Simulation summary

When C18H14O2Se2 [No. 2] (+3% biaxial strain in the (001) plane) is calculated with AK13 (remark: doubtful), the hole eff. mass (directional harmonic avg.) is 2.068 mₑ. We ran DFT-LDA on Na3AlF6 [I4/mmm] (remark: doubtful) and found that its hole eff. mass (directional harmonic avg.) is 4.787 mₑ.